{"compound": "AlGaB₂As₄", "space_group": "#8", "method": "DFT (PBEsol)", "longitudinal speed of sound in a polycrystal [km/s]": 6.130, "transverse speed of sound in a polycrystal [km/s]": 3.667, "elastic Debye temperature [K]": 463.2}
{"compound": "ZrHfZn4", "space_group": "F-43m", "method": "MACE-MPA-0 (machine-learned potential)", "longitudinal speed of sound in a polycrystal [km/s]": 4.425, "transverse speed of sound in a polycrystal [km/s]": 2.473, "elastic Debye temperature [K]": 321.2}
{"compound": "Ag₂PdLiZr₈", "space_group": "#139", "method": "DFT (PBEsol)", "longitudinal speed of sound in a polycrystal [km/s]": 4.638, "transverse speed of sound in a polycrystal [km/s]": 2.276, "elastic Debye temperature [K]": 280.0}
{"compound": "AlTi₃", "space_group": "#139", "method": "DFT (r2SCAN)", "longitudinal speed of sound in a polycrystal [km/s]": 7.102, "transverse speed of sound in a polycrystal [km/s]": 4.112, "elastic Debye temperature [K]": 532.3, "experiment": "Ti0.75Al0.25 (alloy, α2): Debye temperature 495 K (calorimetric, low-temperature calorimetry)"}
{"compound": "Al₄GaPAs₄", "space_group": "#44", "method": "DFT (LDA)", "longitudinal speed of sound in a polycrystal [km/s]": 5.940, "transverse speed of sound in a polycrystal [km/s]": 3.401, "elastic Debye temperature [K]": 402.7}
{"compound": "cubic CsCdCl3", "space_group": "Pm-3m", "method": "PET-OMAD-S (machine-learned potential)", "longitudinal speed of sound in a polycrystal [km/s]": 3.645, "transverse speed of sound in a polycrystal [km/s]": 1.984, "elastic Debye temperature [K]": 216.5}
{"compound": "Zr8CuAgGa2", "space_group": "P422", "method": "DFT (PBEsol)", "longitudinal speed of sound in a polycrystal [km/s]": 4.695, "transverse speed of sound in a polycrystal [km/s]": 2.166, "elastic Debye temperature [K]": 269.7}
{"compound": "AuSrBaSb", "space_group": "#216", "method": "PET-OMAD-S (machine-learned potential)", "longitudinal speed of sound in a polycrystal [km/s]": 2.964, "transverse speed of sound in a polycrystal [km/s]": 1.615, "elastic Debye temperature [K]": 170.0}
{"compound": "ZrAg₃NaTe₄", "space_group": "#215", "method": "MACE-MPA-0+D3(BJ) (machine-learned potential)", "longitudinal speed of sound in a polycrystal [km/s]": 2.558, "transverse speed of sound in a polycrystal [km/s]": 0.953, "elastic Debye temperature [K]": 102.2}
{"compound": "AlCoMn₂", "space_group": "#99", "method": "DFT (PBEsol)", "remark": "doubtful", "longitudinal speed of sound in a polycrystal [km/s]": 7.041, "transverse speed of sound in a polycrystal [km/s]": 4.149, "elastic Debye temperature [K]": 610.9}
{"compound": "InCuZnZr", "space_group": "#216", "method": "PET-MAD-S 1.6 (machine-learned potential)", "longitudinal speed of sound in a polycrystal [km/s]": 4.105, "transverse speed of sound in a polycrystal [km/s]": 1.915, "elastic Debye temperature [K]": 249.7}
{"compound": "ordered Ba₀.₂₅Ca₀.₇₅Se", "space_group": "#221", "method": "DFT (PBEsol)", "longitudinal speed of sound in a polycrystal [km/s]": 4.558, "transverse speed of sound in a polycrystal [km/s]": 2.651, "elastic Debye temperature [K]": 287.3}
{"compound": "MgZnCd2Te2Se2", "space_group": "Cm", "method": "DFT (PBEsol)", "longitudinal speed of sound in a polycrystal [km/s]": 3.617, "transverse speed of sound in a polycrystal [km/s]": 1.752, "elastic Debye temperature [K]": 190.5}
{"compound": "SnSi₅C₆", "space_group": "#25", "method": "DFT (PBEsol)", "longitudinal speed of sound in a polycrystal [km/s]": 10.10, "transverse speed of sound in a polycrystal [km/s]": 6.270, "elastic Debye temperature [K]": 921.7}
{"compound": "InAgFr₂Cl₆", "space_group": "#225", "method": "DFT (PBEsol)", "longitudinal speed of sound in a polycrystal [km/s]": 3.048, "transverse speed of sound in a polycrystal [km/s]": 1.516, "elastic Debye temperature [K]": 166.1}
{"compound": "BaSrSi", "space_group": "F-43m", "method": "PET-MAD-S 1.6+D3(BJ) (machine-learned potential)", "longitudinal speed of sound in a polycrystal [km/s]": 3.651, "transverse speed of sound in a polycrystal [km/s]": 1.990, "elastic Debye temperature [K]": 195.1}
{"compound": "MgHgZn2TeSe3", "space_group": "Cm", "method": "hybrid DFT (HSE06)", "longitudinal speed of sound in a polycrystal [km/s]": 3.773, "transverse speed of sound in a polycrystal [km/s]": 1.933, "elastic Debye temperature [K]": 215.2}
{"compound": "Mg6SnO8", "space_group": "Fm-3m", "method": "PET-OMAD-S (machine-learned potential)", "longitudinal speed of sound in a polycrystal [km/s]": 7.767, "transverse speed of sound in a polycrystal [km/s]": 4.677, "elastic Debye temperature [K]": 704.5}
{"compound": "Al₂Ag₂SeS₃", "space_group": "#5", "method": "DFT (PBEsol)", "longitudinal speed of sound in a polycrystal [km/s]": 4.745, "transverse speed of sound in a polycrystal [km/s]": 2.149, "elastic Debye temperature [K]": 259.6}
{"compound": "Cu₄PtAg", "space_group": "#216", "method": "PET-OMAD-S (machine-learned potential)", "longitudinal speed of sound in a polycrystal [km/s]": 4.498, "transverse speed of sound in a polycrystal [km/s]": 2.173, "elastic Debye temperature [K]": 311.4}
{"compound": "GaCo₂La", "space_group": "#166", "method": "DFT (PBEsol)", "longitudinal speed of sound in a polycrystal [km/s]": 4.427, "transverse speed of sound in a polycrystal [km/s]": 2.336, "elastic Debye temperature [K]": 297.9}
{"compound": "Cu₂AuAgSr₂Si₄", "space_group": "#21", "method": "HSE12s", "longitudinal speed of sound in a polycrystal [km/s]": 4.857, "transverse speed of sound in a polycrystal [km/s]": 2.820, "elastic Debye temperature [K]": 349.6}
{"compound": "Ag₄SiGeS₆", "space_group": "#8", "method": "DFT (PBEsol)", "remark": "doubtful: it relaxed to a cell whose proportions differ from the given one's by over 8%", "longitudinal speed of sound in a polycrystal [km/s]": 4.201, "transverse speed of sound in a polycrystal [km/s]": 1.798, "elastic Debye temperature [K]": 219.1}
{"compound": "Cu3PTe4", "space_group": "P-43m", "method": "PET-OMat-S (machine-learned potential)", "longitudinal speed of sound in a polycrystal [km/s]": 3.697, "transverse speed of sound in a polycrystal [km/s]": 1.786, "elastic Debye temperature [K]": 201.3}
{"compound": "SrBaB₂S₅", "space_group": "#1", "method": "DFT (PBEsol)", "longitudinal speed of sound in a polycrystal [km/s]": 3.295, "transverse speed of sound in a polycrystal [km/s]": 1.712, "elastic Debye temperature [K]": 192.8}
{"compound": "Mg₃BN₃", "space_group": "#176", "method": "DFT (LDA)", "longitudinal speed of sound in a polycrystal [km/s]": 9.539, "transverse speed of sound in a polycrystal [km/s]": 5.656, "elastic Debye temperature [K]": 872.5}
{"compound": "NaAg3TiSe4", "space_group": "P-43m", "method": "PET-OMAD-S (machine-learned potential)", "longitudinal speed of sound in a polycrystal [km/s]": 3.071, "transverse speed of sound in a polycrystal [km/s]": 1.393, "elastic Debye temperature [K]": 157.9}
{"compound": "In2GaAlSb4", "space_group": "Amm2", "method": "PET-OMat-S (machine-learned potential)", "longitudinal speed of sound in a polycrystal [km/s]": 3.709, "transverse speed of sound in a polycrystal [km/s]": 2.067, "elastic Debye temperature [K]": 213.2}
{"compound": "AlMoSi", "space_group": "#43", "method": "DFT (PBEsol)", "longitudinal speed of sound in a polycrystal [km/s]": 7.544, "transverse speed of sound in a polycrystal [km/s]": 4.333, "elastic Debye temperature [K]": 593.5}
{"compound": "InCa₃O", "space_group": "#221", "method": "SevenNet-0 (machine-learned potential)", "longitudinal speed of sound in a polycrystal [km/s]": 5.039, "transverse speed of sound in a polycrystal [km/s]": 2.890, "elastic Debye temperature [K]": 335.7}
{"compound": "Li4TeS3", "space_group": "P1", "method": "DFT (PBEsol)", "longitudinal speed of sound in a polycrystal [km/s]": 4.289, "transverse speed of sound in a polycrystal [km/s]": 2.272, "elastic Debye temperature [K]": 281.0}
{"compound": "WZr₃Si₂", "space_group": "#42", "method": "DFT (PBEsol)", "longitudinal speed of sound in a polycrystal [km/s]": 6.116, "transverse speed of sound in a polycrystal [km/s]": 3.605, "elastic Debye temperature [K]": 459.3}